r2SCAN+rVV10 run on a single Mo adatom on Ir(111) finished: distance to the closest Ir atom at the transition state for the easiest surface hop = 2.28 Å, Δz from the clean surface's topmost atom, at the saddle point of the hop with the lowest activation energy = 1.77 Å, QTAIM (Bader) charge at the saddle point of the lowest-barrier hop = 0.81 e, size of the adatom's Hirshfeld spin moment at the activated state of the easiest hop = 0.00 μ_B